DFT results

| Compound | Case | Theory | Remark | 0 K thermochemical limit for the reaction [eV] |
|---|---|---|---|---|
| gas-phase dissociative ionization e⁻ + NbCl4(SMe) → NbCl4⁺ + SMe + 2 e⁻ | - | B2GP-PLYP-D3(BJ)//ωB97X-D3(BJ) | not checked against measurements | 9.92 |
| gas-phase ion-pair formation e⁻ + HCOOMe → O2CH⁻ + CH3⁺ + e⁻ | parent molecule: methyl formate | CCSD(T)//ωB97X-D3(BJ) | not checked against measurements | 10.13 |
| gas-phase electron-impact dissociative ionization ReCl4 + e⁻ → Cl⁺ + ReCl3 + 2e⁻ | - | ωB97M-V//ωB97X-D3(BJ) | not checked against measurements | 16.18 |
| gas-phase dissociative electron attachment e⁻ + GeMe3(StBu) → GeMe2(StBu)⁻ + CH3 | - | r2SCAN-D4//ωB97X-D3(BJ) | not checked against measurements | 1.29 |
| the gas-phase dissociative ionization e⁻ + WF2Cl → WFCl + F⁺ + 2 e⁻ | - | r2SCAN-D4//ωB97X-D3(BJ) | not checked against measurements; a ground state's spin is unsure | 23.52 |
| gas-phase dissociative ionization e⁻ + SiBr(OMe)2 → SiBr(OMe) + OCH3⁺ (rearranged) + 2 e⁻ | - | PBE0-D3(BJ)//ωB97X-D3(BJ) | not checked against measurements | 10.19 |
| the gas-phase dissociative ionization e⁻ + GaMe(vinyl) → Ga(vinyl)⁺ + CH3 + 2 e⁻ | - | B2GP-PLYP-D3(BJ)//ωB97X-D3(BJ) | not checked against measurements | 9.21 |
| the gas-phase dissociative ionization e⁻ + ScH(vinyl)2 → ScH(vinyl)⁺ + C2H3 + 2 e⁻ | - | PBE0-D3(BJ)//ωB97X-D3(BJ) | not checked against measurements | 9.50 |
| gas-phase dissociative electron attachment e⁻ + Ge(SiMe3)Cl3 → GeCl3⁻ + SiMe3 | - | ωB97M-V//ωB97X-D3(BJ) | not checked against measurements | -0.42 |
| process e⁻ + Sr(OH)2 → Sr(OH)⁻ + OH (DEA, gas phase) | - | PBE0-D3(BJ)//ωB97X-D3(BJ) | not checked against measurements | 3.52 |
| the gas-phase dissociative ionization e⁻ + Pd(hfac)2 → Pd(hfac)⁺ + hfac + 2 e⁻ | hfac: hexafluoroacetylacetonato | B2GP-PLYP-D3(BJ)//ωB97X-D3(BJ) | not checked against measurements | 12.50 |
| the gas-phase dissociative ionization e⁻ + Ni(EtCp)H → Ni(EtCp) + H⁺ + 2 e⁻ | - | ωB97M-V//ωB97X-D3(BJ) | not checked against measurements | 16.28 |
| dissociative ionization of gas-phase WH2F2 by electron impact to give WH2F⁺ + F + 2e⁻ | - | PBE0-D3(BJ)//ωB97X-D3(BJ) | not checked against measurements; a ground state's spin is unsure | 14.22 |
| ion-pair production in the gas phase (e + MoOCl(OH) → MoO(OH)⁺ + Cl⁻ + e) | - | r2SCAN-D4//ωB97X-D3(BJ) | not checked against measurements | 8.86 |
| ionizing electron–Mg(O2CH)2 collision in the gas phase that yields the Mg(O2CH) cation, a neutral O2CH fragment and 2 free electrons | - | ωB97M-V//ωB97X-D3(BJ) | not checked against measurements | 12.58 |
| gas-phase electron-impact dissociative ionization SiHFClI + e⁻ → I⁺ + SiHFCl + 2e⁻ | - | ωB97M-V//ωB97X-D3(BJ) | not checked against measurements | 13.56 |
| gas-phase dissociative electron attachment e⁻ + Ti(NEt2)2 → Ti(NEt2)⁻ + NEt2 | - | r2SCAN-D4//ωB97X-D3(BJ) | not checked against measurements | 3.01 |
| gas-phase dissociative electron attachment e⁻ + Al(iPr)2 → Al(iPr) + iPr⁻ | - | CCSD(T)//ωB97X-D3(BJ) | not checked against measurements | 1.68 |
| the gas-phase dissociative ionization e⁻ + Ti(allyl)Cl3 → Ti(allyl)Cl2⁺ + Cl + 2 e⁻ | - | ωB97M-V//ωB97X-D3(BJ) | not checked against measurements | 11.06 |
| gas-phase dissociative electron attachment e⁻ + GeMeF2 → GeMeF⁻ + F | - | PBE0-D3(BJ)//ωB97X-D3(BJ) | not checked against measurements | 3.16 |
| gas-phase dissociative electron attachment e⁻ + SiCl2(NMe2) → SiCl(NMe2) + Cl⁻ | - | B2GP-PLYP-D3(BJ)//ωB97X-D3(BJ) | not checked against measurements | -0.84 |
| process e⁻ + P(SH)2 → P(SH)⁻ + SH (DEA, gas phase) | - | ωB97M-V//ωB97X-D3(BJ) | not checked against measurements | 1.46 |
| the gas-phase dissociative ionization e⁻ + Ni(PF3)4 → Ni(PF3)3⁺ + PF3 + 2 e⁻ | - | ωB97M-V//ωB97X-D3(BJ) | not checked against measurements; the double hybrid and the other functionals disagree | 9.22 |
| gas-phase ion-pair formation e⁻ + PGMEA → CH3OCH2CH(CH3)OCO⁺ (as loosely held pieces) + CH3⁻ + e⁻ | parent molecule: 1-methoxy-2-propyl acetate | ωB97M-V//ωB97X-D3(BJ) | not checked against measurements | 9.84 |
| the gas-phase dissociative ionization e⁻ + HOCH2CH2OH → CH2CH2OH + OH⁺ + 2 e⁻ | parent molecule: ethylene glycol | r2SCAN-D4//ωB97X-D3(BJ) | - | 16.75 |
| ion-pair production in the gas phase (e + TiF4(C2H4) → TiF3(C2H4)⁺ + F⁻ + e) | - | B2GP-PLYP-D3(BJ)//ωB97X-D3(BJ) | not checked against measurements | 9.68 |
| the gas-phase ion-pair formation e⁻ + SiHMeCl → SiHMe⁺ + Cl⁻ + e⁻ | - | CCSD(T)//ωB97X-D3(BJ) | not checked against measurements | 8.55 |
| gas-phase dissociative ionization e⁻ + SbH2(iPr) → SbH(iPr) + H⁺ + 2 e⁻ | - | CCSD(T)//ωB97X-D3(BJ) | not checked against measurements | 16.39 |
| ionizing electron–OCH2CF3 collision in the gas phase that yields the CF3 cation, a neutral HCHO fragment and 2 free electrons | parent molecule: 2,2,2-trifluoroethoxyl radical | CCSD(T)//ωB97X-D3(BJ) | not checked against measurements | 9.81 |
| the gas-phase ion-pair formation e⁻ + Rh(hfac)(C2H4)2 → Rh(C2H4)2⁺ + hfac⁻ + e⁻ | hfac: hexafluoroacetylacetonato | ωB97M-V//ωB97X-D3(BJ) | not checked against measurements; a ground state's spin is unsure | 6.95 |
| reaction SF3Cl(g) + e⁻ → SF3⁻(g) + Cl(g) | - | r2SCAN-D4//ωB97X-D3(BJ) | not checked against measurements | -0.32 |
| gas-phase dissociative electron attachment e⁻ + TeH(iPr) → Te(iPr) + H⁻ | - | PBE0-D3(BJ)//ωB97X-D3(BJ) | not checked against measurements; a structure keeps a stray imaginary mode | 2.06 |